DFT results

Sn₂CuNi₃ (11-20) surface in P-6m2, 8.6 Å film by DFT (r2SCAN) -> DOS within ~0.2 eV of EF 0.572 states/eV per atom
MoC, (11-20) film, about 7 Å thick, with Si for the outermost C by DFT (PBE) -> DOS within ~0.2 eV of EF 0.608 states/eV per atom
FeNi (100) surface in P4/nmm, 7.5 Å film by DFT (PBE) -> DOS within ~0.2 eV of EF 1.103 states/eV per atom, spin polarisation in the vicinity of the Fermi level -69.27 %, largest atomic spin magnetic moment 2.855 μB
AgYSb₂ (100) surface in P4/nmm, 4.3 Å film by DFT (PBEsol) (remark: doubtful) -> DOS within ~0.2 eV of EF 0.196 states/eV per atom